Task: estimate the PBEsol result for perovskite SrTiO$_3$:Zr (1 Zr_Ti per 4 f.u.) ((001) layer biaxially strained by -2%, P4 space group, pseudocubic a axis no longer than b) (remark: the same calculation in r2SCAN+rVV10 missed its lab check; for one orientation of the dopants; the cell is polar, so this may be a frozen ferroelectric's response; r2SCAN+rVV10 missed a lab check of how strain shifts anatase's soft mode; omits the quantum motion that keeps real SrTiO3 non-polar).
Answer: soft-mode frequency along a 61 cm-1, soft-mode frequency along b 61 cm-1, soft-mode frequency along c 162 cm-1, soft-mode share of the ionic permittivity along a 0.11, soft-mode share of the ionic permittivity along b 0.11 and soft-mode share of the ionic permittivity along c 0.46

Task: estimate the r2SCAN+rVV10 result for anatase TiO$_2$:Al,F (1 Al replacing Ti, 1 F replacing O, 16-formula-unit cell) (most stable configuration found, fully relaxed, Pm symmetry, ideal anatase axes, a ≤ b) (remark: this method missed its lab check).
Answer: soft-mode frequency along a 257 cm-1, soft-mode frequency along b 204 cm-1, soft-mode frequency along c 322 cm-1, soft-mode share of the ionic permittivity along a 0.39, soft-mode share of the ionic permittivity along b 0.18 and soft-mode share of the ionic permittivity along c 0.14

Task: estimate the r2SCAN+rVV10 result for perovskite SrTiO$_3$:Ca (5 Ca_Sr per 8 f.u.) (one stress-free SQS supercell, Pm symmetry, a$_{pc}$ ≤ b$_{pc}$ ≤ c$_{pc}$) (remark: this method missed its lab check; the perovskite cell's tilts and polarity may come from its cation order; the cell is polar, so this may be a frozen ferroelectric's response; omits the quantum motion that keeps real SrTiO3 non-polar).
Answer: soft-mode frequency along a 82 cm-1, soft-mode frequency along b 82 cm-1, soft-mode frequency along c 101 cm-1, soft-mode share of the ionic permittivity along a 0.92, soft-mode share of the ionic permittivity along b 0.25 and soft-mode share of the ionic permittivity along c 0.15

Task: estimate the r2SCAN+rVV10 result for perovskite-phase SrTiO$_3$ (film orientation: (110), biaxial strain: 0%, SG: R3c, axes: pseudocubic, a ≤ b) (remark: this method missed its lab check; functionals disagree on how polar it is; the cell is polar, so this may be a frozen ferroelectric's response; its symmetry isn't settled; r2SCAN+rVV10 missed a lab check of how strain shifts anatase's soft mode; omits the quantum motion that keeps real SrTiO3 non-polar).
Answer: soft-mode frequency along a 18 cm-1, soft-mode frequency along b 15 cm-1, soft-mode frequency along c 15 cm-1, soft-mode share of the ionic permittivity along a 0.28, soft-mode share of the ionic permittivity along b 0.27 and soft-mode share of the ionic permittivity along c 0.42

Q: What does LDA give for anatase TiO2 with 1 Be for Ti and 1 O vacancy in 16 formula units (lowest arrangement found, stress-free, space group P1, the ideal anatase cell's axes a ≤ b) (remark: the same calculation in r2SCAN+rVV10 missed its lab check; the cell is polar, so this may be a frozen ferroelectric's response)?
A: The soft-mode frequency along a is 233 cm-1, the soft-mode frequency along b is 258 cm-1, the soft-mode frequency along c is 343 cm-1, the soft-mode share of the ionic permittivity along a is 0.19, the soft-mode share of the ionic permittivity along b is 0.10 and the soft-mode share of the ionic permittivity along c is 0.22.

Q: What does LDA give for RP Ca$_3$Hf$_2$O$_7$ ((001) film at +2% biaxial strain, space group Cmc21, the ideal Ruddlesden-Popper cell's axes a ≤ b) (remark: the same calculation in r2SCAN+rVV10 missed its lab check; r2SCAN+rVV10 missed a lab check of how strain shifts anatase's soft mode)?
A: The soft-mode frequency along a is 153 cm-1, the soft-mode frequency along b is 153 cm-1, the soft-mode frequency along c is 119 cm-1, the soft-mode share of the ionic permittivity along a is 0.11, the soft-mode share of the ionic permittivity along b is 0.11 and the soft-mode share of the ionic permittivity along c is 0.15.

Q: What does r2SCAN+rVV10 give for the anatase polymorph of TiO$_2$ with 2 Y and 1 W incorporated substitutionally at Ti sites for every 8 formula units (most stable of the configurations tested, unstressed, P1 space group, axes in the ideal anatase setting with a ≤ b) (remark: this method missed its lab check; the anatase cell is partly reconstructed)?
A: The soft-mode frequency along a is 449 cm-1, the soft-mode frequency along b is 138 cm-1, the soft-mode frequency along c is 208 cm-1, the soft-mode share of the ionic permittivity along a is 0.10, the soft-mode share of the ionic permittivity along b is 0.18 and the soft-mode share of the ionic permittivity along c is 0.13.

Q: What does r2SCAN+rVV10 give for perovskite-type SrHfO$_3$ with 1 Hf and 1 vacancy, both on the Sr sublattice, per 8 formula units (lowest arrangement found, stress-free, space group Pmm2, pseudocubic axes a ≤ b ≤ c) (remark: this method missed its lab check)?
A: The soft-mode frequency along a is 54 cm-1, the soft-mode frequency along b is 79 cm-1, the soft-mode frequency along c is 195 cm-1, the soft-mode share of the ionic permittivity along a is 0.32, the soft-mode share of the ionic permittivity along b is 0.12 and the soft-mode share of the ionic permittivity along c is 0.24.

Q: What does PBEsol give for defective SrTiO$_3$ in the perovskite structure with 1 Sr vacancy and 2 Ti-site Nb per 4 f.u. (lowest-energy configuration found, zero stress, space group C2, pseudocubic axes with a ≤ b ≤ c) (remark: the same calculation in r2SCAN+rVV10 missed its lab check; the cell is polar, so this may be a frozen ferroelectric's response; omits the quantum motion that keeps real SrTiO3 non-polar)?
A: The soft-mode frequency along a is 31 cm-1, the soft-mode frequency along b is 109 cm-1, the soft-mode frequency along c is 57 cm-1, the soft-mode share of the ionic permittivity along a is 0.16, the soft-mode share of the ionic permittivity along b is 0.10 and the soft-mode share of the ionic permittivity along c is 0.13.

Task: estimate the PBEsol result for rock-salt-structured MgO with Mg-site Be substitution (1 in 16 f.u.) ((001) thin film at a biaxial misfit strain of -2%, Cm symmetry, a ≤ b in pseudocubic notation) (remark: the same calculation in r2SCAN+rVV10 missed its lab check; r2SCAN+rVV10 missed a lab check of how strain shifts anatase's soft mode).
Answer: soft-mode frequency along a 394 cm-1, soft-mode frequency along b 394 cm-1, soft-mode frequency along c 336 cm-1, soft-mode share of the ionic permittivity along a 0.15, soft-mode share of the ionic permittivity along b 0.15 and soft-mode share of the ionic permittivity along c 0.42

Q: What does LDA give for perovskite CaTiO$_3$ with 1 Ga and 1 Nb both substituting for Ti per 8 formula units (lowest-energy configuration found, zero stress, space group P1, pseudocubic axes with a ≤ b ≤ c) (remark: the same calculation in r2SCAN+rVV10 missed its lab check; functionals disagree on how polar it is; the cell is polar, so this may be a frozen ferroelectric's response)?
A: The soft-mode frequency along a is 55 cm-1, the soft-mode frequency along b is 87 cm-1, the soft-mode frequency along c is 55 cm-1, the soft-mode share of the ionic permittivity along a is 0.39, the soft-mode share of the ionic permittivity along b is 0.43 and the soft-mode share of the ionic permittivity along c is 0.45.

Task: estimate the PBEsol result for perovskite SrTiO3 with 4 Ba for Sr in 8 formula units (one quasi-random cell, (111) film at +2% biaxial strain, space group Cc, pseudocubic axes a ≤ b ≤ c) (remark: the same calculation in r2SCAN+rVV10 missed its lab check; for one orientation of the dopants; the cell is polar, so this may be a frozen ferroelectric's response; r2SCAN+rVV10 missed a lab check of how strain shifts anatase's soft mode; omits the quantum motion that keeps real SrTiO3 non-polar).
Answer: soft-mode frequency along a 140 cm-1, soft-mode frequency along b 127 cm-1, soft-mode frequency along c 127 cm-1, soft-mode share of the ionic permittivity along a 0.20, soft-mode share of the ionic permittivity along b 0.23 and soft-mode share of the ionic permittivity along c 0.23